| formula | system | method | remark | result |
|---|---|---|---|---|
| cluster of 5 Ir atoms on the bare IrO2(110) surface | lowest form found, unreacted with the surface | PBEsol | the same calculation in r2SCAN+rVV10 missed its lab check; may include a change of the surface itself; the thin slab distorts | binding energy per atom relative to isolated adatoms (positive = bound) 2.03 eV; binding energy of one atom to the rest of the adsorbed cluster, relative to an isolated adatom (positive if bound) 2.77 eV |
| Mn_5 cluster on monolayer MoS2 | lowest form found, unreacted with the surface | PBEsol | the same calculation in r2SCAN+rVV10 missed its lab check | binding energy per atom relative to isolated adatoms (positive = bound) 1.21 eV; E_bind per atom, free-atom reference (positive = stable) 2.59 eV |
| a 4-atom Sb cluster on Ta(110) | lowest form found, unreacted with the surface | RPBE | the same calculation in r2SCAN+rVV10 missed its lab check; a much lower form may have been missed | binding energy per atom relative to isolated adatoms (positive = bound) -0.03 eV; binding energy of one atom to the rest of the adsorbed cluster, relative to an isolated adatom (positive if bound) -0.06 eV; E_bind per atom, free-atom reference (positive = stable) 3.96 eV; fragmentation energy, N → 2 + 2 atoms, both fragments adsorbed -0.05 eV |
| a 6-atom Ru cluster on bare cubic TaN(100), distorted | lowest form found, unreacted with the surface | PBEsol | the same calculation in r2SCAN+rVV10 missed its lab check; a larger cell may hold a lower, longer shape; rests on an intact structure that is metastable against reacting with the surface; a soft, vacancy-free slab, unlike the real crystal | binding energy per atom relative to isolated adatoms (positive = bound) 0.75 eV; binding energy of one atom to the rest of the adsorbed cluster, relative to an isolated adatom (positive if bound) 0.94 eV |
| supported Ag cluster of 3 atoms on α-SiO2(101) (cristobalite) with 4.9 single SiOH/nm² | lowest form found, unreacted with the surface | r2SCAN+rVV10 | this method missed its lab check | binding energy per atom relative to isolated adatoms (positive = bound) 0.95 eV; binding energy of one atom to the rest of the adsorbed cluster, relative to an isolated adatom (positive if bound) 0.95 eV; energy per atom relative to the bulk metal 1.81 eV; E_bind per atom, free-atom reference (positive = stable) 1.36 eV |
| a 4-atom Sb cluster on bare AlN(10-10) | lowest form found, unreacted with the surface | PBEsol | the same calculation in r2SCAN+rVV10 missed its lab check | binding energy per atom relative to isolated adatoms (positive = bound) 1.02 eV; binding energy of one atom to the rest of the adsorbed cluster, relative to an isolated adatom (positive if bound) 1.61 eV; E_bind per atom, free-atom reference (positive = stable) 3.45 eV; fragmentation energy, N → 2 + 2 atoms, both fragments adsorbed 0.69 eV |
| Ag_3 cluster on monolayer WS2 | lowest form found, unreacted with the surface | rev-vdW-DF2 | the same calculation in r2SCAN+rVV10 missed its lab check | binding energy per atom relative to isolated adatoms (positive = bound) 0.74 eV; binding energy of one atom to the rest of the adsorbed cluster, relative to an isolated adatom (positive if bound) 0.97 eV; energy per atom relative to the bulk metal 1.45 eV; E_bind per atom, free-atom reference (positive = stable) 1.31 eV |
| indium cluster containing 4 atoms, supported on aluminum(111) | lowest form found, unreacted with the surface | RPBE | the same calculation in r2SCAN+rVV10 missed its lab check; a larger cell may hold a lower, longer shape | binding energy per atom relative to isolated adatoms (positive = bound) 0.11 eV; binding energy of one atom to the rest of the adsorbed cluster, relative to an isolated adatom (positive if bound) 0.19 eV; E_bind per atom, free-atom reference (positive = stable) 2.03 eV; fragmentation energy, N → 2 + 2 atoms, both fragments adsorbed 0.26 eV |
| cluster of 6 Rh atoms on the bare TiC(100) surface | lowest form found, unreacted with the surface | RPBE | the same calculation in r2SCAN+rVV10 missed its lab check; a larger cell may hold a lower, longer shape | binding energy per atom relative to isolated adatoms (positive = bound) 0.68 eV; energy per atom relative to the bulk metal 0.67 eV; E_bind per atom, free-atom reference (positive = stable) 4.32 eV |
| copper cluster containing 4 atoms, supported on ruthenium(0001) | lowest form found, unreacted with the surface | PBEsol | the same calculation in r2SCAN+rVV10 missed its lab check | binding energy per atom relative to isolated adatoms (positive = bound) 0.25 eV; binding energy of one atom to the rest of the adsorbed cluster, relative to an isolated adatom (positive if bound) 0.36 eV; energy per atom relative to the bulk metal 0.21 eV; E_bind per atom, free-atom reference (positive = stable) 3.87 eV; fragmentation energy, N → 2 + 2 atoms, both fragments adsorbed 0.58 eV |
| a 4-atom Cu cluster on W(110) | lowest form found, unreacted with the surface | RPBE | the same calculation in r2SCAN+rVV10 missed its lab check | binding energy per atom relative to isolated adatoms (positive = bound) 0.13 eV; binding energy of one atom to the rest of the adsorbed cluster, relative to an isolated adatom (positive if bound) 0.20 eV; energy per atom relative to the bulk metal -0.16 eV; E_bind per atom, free-atom reference (positive = stable) 3.20 eV; fragmentation energy, N → 2 + 2 atoms, both fragments adsorbed 0.24 eV |
| cluster of 4 W atoms on Si(111) with each top Si atom bonded to one CH3 | lowest form found, unreacted with the surface | r2SCAN+rVV10 | this method missed its lab check; rests on an intact structure that is metastable against reacting with the surface; the program warned about an electronic state | binding energy per atom relative to isolated adatoms (positive = bound) 3.31 eV; energy per atom relative to the bulk metal 4.78 eV; E_bind per atom, free-atom reference (positive = stable) 3.58 eV; fragmentation energy, N → 2 + 2 atoms, both fragments adsorbed 5.64 eV |
| cluster of 6 Ir atoms on the bare ZrN(100) surface | lowest form found, unreacted with the surface | r2SCAN+rVV10 | this method missed its lab check; the program warned about an electronic state | binding energy per atom relative to isolated adatoms (positive = bound) 0.68 eV; binding energy of one atom to the rest of the adsorbed cluster, relative to an isolated adatom (positive if bound) 0.48 eV; energy per atom relative to the bulk metal 1.16 eV; E_bind per atom, free-atom reference (positive = stable) 6.42 eV; fragmentation energy, N → 4 + 2 atoms, both fragments adsorbed 0.77 eV; fragmentation energy, N → 3 + 3 atoms, both fragments adsorbed 1.34 eV |
| cluster of 4 Au atoms on the bare MgO(100) surface | lowest form found, unreacted with the surface | HSE06+D3(BJ)//r2SCAN+rVV10 | the same calculation in r2SCAN+rVV10 missed its lab check | binding energy per atom relative to isolated adatoms (positive = bound) 1.08 eV; E_bind per atom, free-atom reference (positive = stable) 2.23 eV; fragmentation energy, N → 2 + 2 atoms, both fragments adsorbed 0.75 eV |
| Al_3 on one layer of hexagonal BN (h-BN) | lowest form found, unreacted with the surface | PBEsol | the same calculation in r2SCAN+rVV10 missed its lab check | binding energy per atom relative to isolated adatoms (positive = bound) 1.21 eV; binding energy of one atom to the rest of the adsorbed cluster, relative to an isolated adatom (positive if bound) 2.11 eV; energy per atom relative to the bulk metal 2.24 eV; E_bind per atom, free-atom reference (positive = stable) 1.57 eV |
| rhodium cluster containing 2 atoms, supported on silver(111) | lowest form found, unreacted with the surface | PBEsol | the same calculation in r2SCAN+rVV10 missed its lab check | binding energy per atom relative to isolated adatoms (positive = bound) 0.72 eV; binding energy of one atom to the rest of the adsorbed cluster, relative to an isolated adatom (positive if bound) 1.43 eV; energy per atom relative to the bulk metal 2.56 eV; E_bind per atom, free-atom reference (positive = stable) 4.12 eV |